At the r²SCAN+rVV10 level, a C atom (bonded to 2 H, O and C) of intact adsorbed EtOH on bare alpha-Al2O3 (0001) (areal coverage of 0.73 per square nanometer) shows a d_C-H of 1.09 Å, a d_C-O of 1.47 Å, a C–C bond length of 1.50 Å and a vertical distance above the highest heavy atom of the adsorbate-free surface of 2.8 Å.
At the r²SCAN+rVV10 level, a C atom (in a molecule with no bond to the surface; bonded to 3 H and C) of intact adsorbed EtOH on amorphous SiO2 with 4.1 OH per nm² (coverage 0.69 per nm²) (remark: one small patch, and a learned potential made the glass; the surface is metastable, as it has a lower form) shows a d_C-H of 1.09 Å, a C–C bond length of 1.51 Å and a vertical distance above the highest heavy atom of the adsorbate-free surface of -0.7 Å.
According to r²SCAN+rVV10, a C atom (bonded to 3 H and Si; one of 2 alike) of intact adsorbed SiMe2(NMe2)2 on amorphous HfO2 with 6.7 OH per nm² (coverage 0.84 per nm²) (remark: one small patch, and a learned potential made the glass) has a d_C-H of 1.09 Å, a d_C-Si of 1.85 Å and a vertical distance above the highest heavy atom of the adsorbate-free surface of -0.2 Å.
At the r²SCAN+rVV10 level, a C atom (bonded to 3 H and C; one of 2 alike) of intact adsorbed acetylacetone (enol) on 0.25 ML O(fcc)/Ir(111)-(2×2) (areal coverage of 0.98 per square nanometer) (remark: a bond of the surface opens) shows a d_C-H of 1.09 Å, a C–C bond length of 1.52 Å and a vertical distance above the highest heavy atom of the adsorbate-free surface of 2.8 Å.
According to r²SCAN+rVV10, a C atom (bonded to H, C and N, and to Ru of the surface; one of 2 alike) of intact adsorbed 1,3-dimethylimidazol-2-ylidene on Ru(0001), with a quarter layer of O in hcp hollows (2×2) (coverage 0.99 per nm²) (remark: a bond of the surface opens) has a d_C-H of 1.08 Å, a C–C bond length of 1.44 Å, a d_C-N of 1.46 Å, an interatomic distance of the C-Ru bond (adsorbate to substrate) of 2.16 Å and a vertical distance above the highest heavy atom of the adsorbate-free surface of 0.9 Å.
At the r²SCAN+rVV10 level, a C atom (bonded to H and 2 C, and to 3 Mo of the surface; one of 2 alike) of intact adsorbed RuCp2 on bare Mo(110) (coverage 0.89 per nm²) (remark: partly dissociated, with a bond stretched by over 18%) shows a d_C-H of 1.13 Å, a minimum C–C bond length of 1.48 Å, a maximum C–C bond length of 1.51 Å, a smallest r(C–Mo) to a substrate atom of 2.37 Å, a longest adsorbate–surface C–Mo bond of 2.59 Å and a vertical distance above the highest heavy atom of the adsorbate-free surface of 1.9 Å.
At the r²SCAN+rVV10 level, a C atom (in CH3Al; bonded to 3 H and Al) of reacted AlMe3 (split into CH3Al (on Co and Si) and 2 × CH3 (on Si)) on pristine CoSi2(111) terminated by a complete Si–Co–Si triple layer (areal coverage of 0.91 per square nanometer) (remark: other products may be lower) shows a d_C-H of 1.09 Å, a d_C-Al of 1.96 Å and a vertical distance above the highest heavy atom of the adsorbate-free surface of 3.2 Å.
At the r²SCAN+rVV10 level, a C atom (bonded to H and 2 C, and to Si of the surface; C-C 1.55 to 1.57 Å, C-surface Si 1.84 Å) of intact adsorbed aniline on beta-Si3N4 (0001) (clean surface) (areal coverage of 0.67 per square nanometer) (remark: the surface is metastable, as it has a lower form) shows a d_C-H of 1.09 Å and a vertical distance above the highest heavy atom of the adsorbate-free surface of 1.2 Å.